First-principles data

Crystal, Space group, Functional, Result
SrCaLa2Co, P4/mmm, r²SCAN, free-carrier plasma energy without interband screening 2.76 eV; lowest plasmon frequency 9.74 eV; localised surface plasmon Q factor (−ε_1/ε_2) for 633 nm light 0.24; solar absorptance α_s (opaque) 41 %; daylight transmission at 10 nm thickness 30 %; width of the energy range where the principal components of Re ε differ in sign 0.00 eV
La2Cu4Ga3Si, P-4m2, r²SCAN, free-carrier plasma energy without interband screening 4.44 eV; lowest bare plasma energy over all polarisations 3.30 eV; lowest plasmon frequency 13.53 eV; localised surface plasmon Q factor (−ε_1/ε_2) for 633 nm light 0.32; solar absorptance α_s (opaque) 39 %; daylight transmission at 10 nm thickness 29 %
La4PtAg3, P4/mmm, r²SCAN, free-carrier plasma energy without interband screening 4.45 eV; lowest bare plasma energy over all polarisations 4.10 eV; lowest plasmon frequency 10.64 eV; localised surface plasmon Q factor (−ε_1/ε_2) for 633 nm light 0.03; solar absorptance α_s (opaque) 42 %; daylight transmission at 10 nm thickness 33 %
TaRu3, R-3m, r²SCAN, free-carrier plasma energy without interband screening 4.32 eV; lowest bare plasma energy over all polarisations 4.25 eV; lowest plasmon frequency 11.06 eV; localised surface plasmon Q factor (−ε_1/ε_2) for 633 nm light 0.08; solar absorptance α_s (opaque) 32 %; daylight transmission at 10 nm thickness 13 %
BiNi2Te3, C2/m, r²SCAN+rVV10, free-carrier plasma energy without interband screening 3.43 eV; lowest bare plasma energy over all polarisations 2.45 eV; lowest plasmon frequency 17.49 eV; localised surface plasmon Q factor (−ε_1/ε_2) for 633 nm light 0.26; solar absorptance α_s (opaque) 38 %; daylight transmission at 10 nm thickness 22 %
Ag2TeS, C2, r²SCAN, free-carrier plasma energy without interband screening 4.18 eV; lowest bare plasma energy over all polarisations 2.58 eV; lowest plasmon frequency 14.98 eV; localised surface plasmon Q factor (−ε_1/ε_2) for 633 nm light 0.20; solar absorptance α_s (opaque) 46 %; daylight transmission at 10 nm thickness 43 %
palladium monoantimonide (PdSb), P21/m, r²SCAN, free-carrier plasma energy without interband screening 6.80 eV; lowest bare plasma energy over all polarisations 5.73 eV; lowest plasmon frequency 16.18 eV; localised surface plasmon Q factor (−ε_1/ε_2) for 633 nm light 0.69; solar absorptance α_s (opaque) 28 %; daylight transmission at 10 nm thickness 22 %
U2AsON, P3m1, r²SCAN, free-carrier plasma energy without interband screening 0.50 eV; lowest plasmon frequency 16.55 eV; solar absorptance α_s (opaque) 63 %; daylight transmission at 10 nm thickness 40 %; mean interband ε″ (800–2500 nm) 16
SrCaAuZn, Amm2, r²SCAN, free-carrier plasma energy without interband screening 4.06 eV; lowest bare plasma energy over all polarisations 3.09 eV; lowest plasmon frequency 3.92 eV; width of the transparency window above the plasmon 0.00 eV; localised surface plasmon Q factor (−ε_1/ε_2) for 633 nm light 1.3; solar absorptance α_s (opaque) 32 %
Ni4B3, Pnma, r²SCAN, free-carrier plasma energy without interband screening 2.80 eV; lowest bare plasma energy over all polarisations 2.36 eV; localised surface plasmon Q factor (−ε_1/ε_2) for 633 nm light 0.09; solar absorptance α_s (opaque) 42 %; daylight transmission at 10 nm thickness 21 %; mean interband ε″ (800–2500 nm) 38
LaRh2ZnSi, P4/nmm, r²SCAN, free-carrier plasma energy without interband screening 3.89 eV; lowest bare plasma energy over all polarisations 3.76 eV; lowest plasmon frequency 14.44 eV; solar absorptance α_s (opaque) 43 %; daylight transmission at 10 nm thickness 23 %; width of the energy range where the principal components of Re ε differ in sign 0.00 eV
Pt3Te2, C2/c, r²SCAN, free-carrier plasma energy without interband screening 3.57 eV; lowest bare plasma energy over all polarisations 3.14 eV; lowest plasmon frequency 15.27 eV; localised surface plasmon Q factor (−ε_1/ε_2) for 633 nm light 0.10; solar absorptance α_s (opaque) 41 %; daylight transmission at 10 nm thickness 22 %
BaRuSb2, Cmcm, r²SCAN+rVV10, free-carrier plasma energy without interband screening 3.66 eV; lowest bare plasma energy over all polarisations 2.92 eV; lowest plasmon frequency 12.57 eV; solar absorptance α_s (opaque) 49 %; daylight transmission at 10 nm thickness 36 %; width of the energy range where the principal components of Re ε differ in sign 0.00 eV
Nb2RhIr, P4/mmm, r²SCAN, free-carrier plasma energy without interband screening 7.68 eV; lowest plasmon frequency 12.62 eV; solar absorptance α_s (opaque) 35 %; daylight transmission at 10 nm thickness 12 %; width of the energy range where the principal components of Re ε differ in sign 0.00 eV; mean interband ε″ (800–2500 nm) 20
body-centered cubic quicksilver, -, r²SCAN, free-carrier plasma energy without interband screening 4.98 eV; lowest plasmon frequency 1.07 eV; interband transition threshold 1.34 eV; width of the transparency window above the plasmon 0.27 eV; solar absorptance α_s (opaque) 44 %; daylight transmission at 10 nm thickness 14 %
YNi2Sn2, I4/mmm, r²SCAN, free-carrier plasma energy without interband screening 4.93 eV; lowest bare plasma energy over all polarisations 4.59 eV; lowest plasmon frequency 14.38 eV; solar absorptance α_s (opaque) 46 %; daylight transmission at 10 nm thickness 36 %; width of the energy range where the principal components of Re ε differ in sign 0.00 eV
In5Ga2Sn5, C2/m, r²SCAN, free-carrier plasma energy without interband screening 7.45 eV; lowest bare plasma energy over all polarisations 6.65 eV; lowest plasmon frequency 12.33 eV; localised surface plasmon Q factor (−ε_1/ε_2) for 633 nm light 1.9; solar absorptance α_s (opaque) 12 %; daylight transmission at 10 nm thickness 12 %
Sc4Ru2CuSn, R-3m, r²SCAN, free-carrier plasma energy without interband screening 3.63 eV; lowest plasmon frequency 13.63 eV; solar absorptance α_s (opaque) 45 %; daylight transmission at 10 nm thickness 31 %; width of the energy range where the principal components of Re ε differ in sign 0.00 eV; mean interband ε″ (800–2500 nm) 36
ZrPtSb, Pnma, r²SCAN, free-carrier plasma energy without interband screening 3.33 eV; lowest bare plasma energy over all polarisations 3.22 eV; lowest plasmon frequency 17.43 eV; solar absorptance α_s (opaque) 48 %; daylight transmission at 10 nm thickness 23 %; width of the energy range where the principal components of Re ε differ in sign 0.00 eV
HfZrBiAs, P-6m2, r²SCAN, free-carrier plasma energy without interband screening 2.31 eV; lowest bare plasma energy over all polarisations 2.01 eV; lowest plasmon frequency 17.58 eV; solar absorptance α_s (opaque) 48 %; daylight transmission at 10 nm thickness 27 %; width of the energy range where the principal components of Re ε differ in sign 0.00 eV
AuZn11In, C2/m, r²SCAN, free-carrier plasma energy without interband screening 6.75 eV; lowest bare plasma energy over all polarisations 6.60 eV; lowest plasmon frequency 11.62 eV; localised surface plasmon Q factor (−ε_1/ε_2) for 633 nm light 1.4; solar absorptance α_s (opaque) 16 %; daylight transmission at 10 nm thickness 12 %
YRhPdAu, Pmmm, r²SCAN, free-carrier plasma energy without interband screening 4.48 eV; lowest bare plasma energy over all polarisations 4.12 eV; lowest plasmon frequency 12.17 eV; solar absorptance α_s (opaque) 47 %; daylight transmission at 10 nm thickness 18 %; width of the energy range where the principal components of Re ε differ in sign 0.00 eV
Ir3InB, Pm-3m, r²SCAN, free-carrier plasma energy without interband screening 3.95 eV; lowest plasmon frequency 19.01 eV; solar absorptance α_s (opaque) 48 %; daylight transmission at 10 nm thickness 17 %; mean interband ε″ (800–2500 nm) 16
YMgRh2Si2, P-3m1, r²SCAN, free-carrier plasma energy without interband screening 4.91 eV; lowest bare plasma energy over all polarisations 4.07 eV; lowest plasmon frequency 16.77 eV; solar absorptance α_s (opaque) 47 %; daylight transmission at 10 nm thickness 31 %; width of the energy range where the principal components of Re ε differ in sign 0.00 eV
AuIn2Ga2, P4/mbm, r²SCAN, free-carrier plasma energy without interband screening 7.34 eV; lowest bare plasma energy over all polarisations 6.90 eV; lowest plasmon frequency 12.12 eV; localised surface plasmon Q factor (−ε_1/ε_2) for 633 nm light 1.1; solar absorptance α_s (opaque) 18 %; daylight transmission at 10 nm thickness 12 %
La3Mg2Pt3, P63/mcm, r²SCAN, free-carrier plasma energy without interband screening 2.52 eV; lowest plasmon frequency 11.63 eV; localised surface plasmon Q factor (−ε_1/ε_2) for 633 nm light 0.49; solar absorptance α_s (opaque) 41 %; daylight transmission at 10 nm thickness 38 %; width of the energy range where the principal components of Re ε differ in sign 0.00 eV
SrPd12B6, R-3m, r²SCAN, free-carrier plasma energy without interband screening 3.46 eV; localised surface plasmon Q factor (−ε_1/ε_2) for 633 nm light 0.19; solar absorptance α_s (opaque) 41 %; daylight transmission at 10 nm thickness 28 %; width of the energy range where the principal components of Re ε differ in sign 0.00 eV; mean interband ε″ (800–2500 nm) 38
Tb3Pt2Ga9, Immm, r²SCAN, free-carrier plasma energy without interband screening 4.03 eV; lowest bare plasma energy over all polarisations 2.78 eV; lowest plasmon frequency 14.79 eV; solar absorptance α_s (opaque) 42 %; daylight transmission at 10 nm thickness 18 %; width of the energy range where the principal components of Re ε differ in sign 0.00 eV
Pd2Pt3Cu2, C2/m, r²SCAN, free-carrier plasma energy without interband screening 4.60 eV; lowest bare plasma energy over all polarisations 3.62 eV; localised surface plasmon Q factor (−ε_1/ε_2) for 633 nm light 0.85; solar absorptance α_s (opaque) 25 %; daylight transmission at 10 nm thickness 21 %; width of the energy range where the principal components of Re ε differ in sign 0.00 eV
Sc8C3O, R-3m, r²SCAN, free-carrier plasma energy without interband screening 2.87 eV; lowest bare plasma energy over all polarisations 1.50 eV; lowest plasmon frequency 12.50 eV; localised surface plasmon Q factor (−ε_1/ε_2) for 633 nm light 0.00; solar absorptance α_s (opaque) 57 %; daylight transmission at 10 nm thickness 50 %
SrCa2Pd2, P4/mbm, r²SCAN, free-carrier plasma energy without interband screening 2.36 eV; lowest bare plasma energy over all polarisations 2.06 eV; lowest plasmon frequency 7.20 eV; localised surface plasmon Q factor (−ε_1/ε_2) for 633 nm light 0.61; solar absorptance α_s (opaque) 41 %; daylight transmission at 10 nm thickness 40 %
CrIr2Zn2, I4/mmm, r²SCAN, free-carrier plasma energy without interband screening 3.01 eV; lowest bare plasma energy over all polarisations 2.90 eV; lowest plasmon frequency 19.05 eV; solar absorptance α_s (opaque) 43 %; daylight transmission at 10 nm thickness 11 %; width of the energy range where the principal components of Re ε differ in sign 0.00 eV